Calculated properties

Within r2SCAN+SOC, Pt12AuSb3 [P4/mmm] is found to have a density of states within about 0.4 eV of the Fermi level of 0.489 states/eV per atom.
Si at the Ge position in orthorhombic Cu$_2$GeSe$_3$ [Imm2] (1/5 substitution) was studied in vdW-DF-cx, where its density of states within about 0.4 eV of the Fermi level equals 0.197 states/eV per atom.
Ba at the Sr position (14-fold site) in Ag$_2$Sr$_3$ [R$\bar{3}$] (with 5.56% barium) was studied in HISS, where its density of states within about 0.4 eV of the Fermi level equals 0.642 states/eV per atom.
Within PBEsol, Co$_3$Ge$_4$IrTi$_4$ [Pm] is found to have a density of states within about 0.4 eV of the Fermi level of 0.760 states/eV per atom and an energy of mixing from TiIrGe and TiCoGe in the Pnma structure of 5.239 meV/atom.
Within r²SCAN, Ni substituting for Zn (site 1 of 3) in Sr2Pt3Zn4In [C222] (1 in 12) is found to have a density of states within about 0.4 eV of the Fermi level of 0.435 states/eV per atom.
A neutral Pd vacancy (14-fold site) in La2Pd5Ge2 [P4/mmm] (36-atom cell) was studied in HSE06, where its density of states within about 0.4 eV of the Fermi level equals 0.400 states/eV per atom.
Within HSE06+D3(BJ), Zr2Pt2SSe7 [P3m1] is found to have a density of states within about 0.4 eV of the Fermi level of 0.110 states/eV per atom.
Within HSE06, Au at the Ag position in AgAs$_4$Ca$_2$Pd$_3$ [P$\bar{4}$m2] (1/4 substitution) is found to have a density of states within about 0.4 eV of the Fermi level of 0.288 states/eV per atom.
Within HISS, PdV$_5$ [C2/m] is found to have a density of states within about 0.4 eV of the Fermi level of 0.664 states/eV per atom.
Re at the Si position in Nb$_3$Si$_2$ [P4/mbm] (1/12 substitution) was studied in r²SCAN, where its density of states within about 0.4 eV of the Fermi level equals 0.501 states/eV per atom.
A substitutional Co dopant in fcc Fe (with 6.25% cobalt) was studied in r²SCAN, where its density of states within about 0.4 eV of the Fermi level equals 0.873 states/eV per atom, its spin polarisation near the Fermi level equals -70.30 %, its net spin moment of the cell equals 44.08 μB and its largest spin moment on one atom equals 2.921 μB.
Within r²SCAN, AlCMnSc$_2$ [C2/m] is found to have a density of states within about 0.4 eV of the Fermi level of 0.357 states/eV per atom.
Within HSE06, As at the P position (site 2 of 3) in AuLa$_2$P$_4$Pd$_3$ [C222] (1/12 substitution) is found to have a density of states within about 0.4 eV of the Fermi level of 0.267 states/eV per atom.
Neutral antisite Ir on the Sc sublattice (site 2 of 3) in Ir$_6$Sc$_5$Sn [C2/m] (24 atoms/cell) was studied in r2SCAN+SOC, where its density of states within about 0.4 eV of the Fermi level equals 0.431 states/eV per atom.
Neutral antisite Au on the Ni sublattice in AuNi$_4$Sc [F$\bar{4}$3m] (24 atoms/cell) was studied in PBEsol, where its density of states within about 0.4 eV of the Fermi level equals 0.991 states/eV per atom.
AuGe$_4$Pt$_3$Sr$_2$ [P$\bar{4}$m2] was studied in PBEsol, where its density of states within about 0.4 eV of the Fermi level equals 0.445 states/eV per atom.
Al$_5$Co$_4$Si [P$\bar{1}$] was studied in HSE06, where its density of states within about 0.4 eV of the Fermi level equals 0.372 states/eV per atom.
Within optB88-vdW, a neutral vacancy on the Pt sublattice in PtSSe$_3$Sn [P3m1] (24 atoms/cell) is found to have a density of states within about 0.4 eV of the Fermi level of 0.230 states/eV per atom.
Within PBEsol, a neutral H interstitial in W3MoC2 [P2/m] (36-atom cell) is found to have a density of states within about 0.4 eV of the Fermi level of 0.501 states/eV per atom.
C$_6$Hf$_5$Sc [C2/m] was studied in optB88-vdW, where its density of states within about 0.4 eV of the Fermi level equals 0.229 states/eV per atom.
Within r²SCAN, Pt substituting for Au (11-fold site) in ZrAu3Al2 [P63/mmc] (1 in 18) is found to have a density of states within about 0.4 eV of the Fermi level of 0.396 states/eV per atom.
Within TPSS, δ-Al$_3$Ni$_2$ is found to have a density of states within about 0.4 eV of the Fermi level of 0.286 states/eV per atom.
LaMg$_2$Si$_2$ [P4/mmm] was studied in rev-vdW-DF2, where its density of states within about 0.4 eV of the Fermi level equals 0.351 states/eV per atom.
A neutral vacancy on the Ba sublattice (14-fold site) in ordered Ba$_{0.75}$Sr$_{0.25}$Mg [P4/mmm] (32 atoms/cell) was studied in r2SCAN+rVV10+SOC, where its density of states within about 0.4 eV of the Fermi level equals 0.980 states/eV per atom.
Within HSE06, Zn at the Cu position in Al$_5$CuTa$_2$ [P4/mmm] (1/4 substitution) is found to have a density of states within about 0.4 eV of the Fermi level of 0.336 states/eV per atom.
Within HSE06+D3(BJ), P at the Se position (site 1 of 6) in Mo$_3$NbSe$_6$Te$_2$ [P1] (1/12 substitution) (remark: doubtful: the average over energy may be far from the value at the Fermi level itself, and can even change the other way) is found to have a density of states within about 0.4 eV of the Fermi level of 0.243 states/eV per atom.
A neutral vacancy on the Pd sublattice (site 3 of 4) in MgPd$_9$Ti$_2$ [P4/mmm] (48 atoms/cell) was studied in r2SCAN+SOC, where its density of states within about 0.4 eV of the Fermi level equals 0.538 states/eV per atom.
Within HSE06, TiAu8 [I4/mmm] is found to have a density of states within about 0.4 eV of the Fermi level of 0.494 states/eV per atom.
Within HSE06, a neutral vacancy on the Si sublattice (next to 2 Si and 8 W) in NiSi$_6$W$_9$ [C2] (32 atoms/cell) is found to have a density of states within about 0.4 eV of the Fermi level of 0.339 states/eV per atom.
Within HSE06+D3(BJ), In at the Ta position in S$_2$Ta [R$\bar{3}$m] (1/8 substitution) is found to have a density of states within about 0.4 eV of the Fermi level of 0.302 states/eV per atom.
Bi at the Si position (4-fold site) in Ca$_2$Cu$_4$MgSi$_3$ [P$\bar{4}$m2] (1/12 substitution) was studied in PBEsol, where its density of states within about 0.4 eV of the Fermi level equals 0.394 states/eV per atom.
Within PBEsol, Cl at the C position (next to 3 Hf and 3 Zr) in C$_2$Hf$_3$N$_3$Zr$_2$ [Cm] (1/6 substitution) is found to have a density of states within about 0.4 eV of the Fermi level of 0.266 states/eV per atom.